| formula | space group | functional | theoretical band gap [eV] |
|---|---|---|---|
| C13H12N2O3 | P-1 | hybrid DFT (HSE06) | 4.0 |
| HgFePuO6 | P-31c | hybrid DFT (HSE06) | 2.0 |